Calculated properties

When boron interfacial diffusion at the coincidence-lattice interface of Rh(111) against O-terminated SiO2 α-quartz (0001) (13:4 surface unit cells, twist angle 13.9°, in-plane strain in SiO2 of -1.5% and -1.5%) is calculated with r²SCAN (remark: this method missed its lab check; an idealized interface; metastable, as the host can rebuild around the defect; some host atoms leave their sites in the lowest form), the E_seg relative to the most stable bulk Rh site (negative = bound) is -2.73 eV. We ran rev-vdW-DF2 on dissociation of adsorbed CoH(PF3)4 into Co(PF3)4* and H* on Si-terminated CoSi2(111) bearing 2.7 N(CH3)2 per nm² (lateral cell area: 1.49 nm²) and found that its TS Co···H distance (bond cleavage) is 1.93 Å, its abs(ν_imag) at the TS, rigid slab is 625 1/cm, its net Bader charge of the adsorbate at the transition state is -0.68 e and its E_ZPE(TS) − E_ZPE(IS) is -0.13 eV. When an O atom (bonded to 2 In and 2 Ga; 2.98 Å from the defect) at an O vacancy holding two H (charge +2; as one H on metal and a hydroxyl; the missing O was bonded to 1 In and 2 Ga; nearest metals Ga at 1.8 Å, Ga at 1.9 Å, In at 2.3 Å, Ga at 3.1 Å and Ga at 3.3 Å) in amorphous In-Ga oxide (In:Ga = 1:5) is calculated with LAK on r2SCAN geometries (remark: such values missed their lab check; a learned potential made the glass; the sign means little, as η is near 1), the ¹⁷O QCC (C_Q) is -1.80 MHz. We ran HISS on oxygen vacancy in amorphous In–Ga–Sn–O (In:Ga:Sn = 1:1:1) (mean over sites, E_F = E_c, versus ½O2) (remark: a learned potential made the glass; not checked against measurements) and found that its E_form, charge state +2 is 3.42 eV. We ran ωB97M-V//ωB97X-D3(BJ) on the gas-phase dissociative ionization e⁻ + Y(NH2)(NEtMe)2 → Y(NH2)(NEtMe)⁺ (rearranged) + NEtMe + 2 e⁻ (remark: not checked against measurements) and found that its thermochemical threshold at 0 K is 8.68 eV. We ran LAK ΔSCF on r2SCAN geometries on amorphous In-Zn oxide (In:Zn = 1:5) (defect-free, quenched sample 5) (remark: such values missed their lab check; a learned potential made the glass) and found that its shift of the mean ΔBE (O 1s − In 3d) from its value in crystalline In2O3 is 0.00 eV and its shift of the mean ΔBE (O 1s − Zn 2p) from its value in crystalline ZnO is -0.43 eV. When an isolated [111] nanowire with a diameter of 0.43 nm, made of HfN (space group Fm-3m) (10 atoms per unit cell, composition Hf5N5) is calculated with RPBE on rescaled r2SCAN geometries (remark: not checked against measurements), the E − E_bulk per atom at 0 K is 1.624 eV/atom and the surface excess energy based on nominal area at 0 K is 2.40 J/m2. We ran CCSD(T)//ωB97X-D3(BJ) on the gas-phase dissociation SeMePh → SeMe + Ph (remark: not checked against measurements) and found that its bond dissociation energy (BDE) at 0 K is 3.18 eV.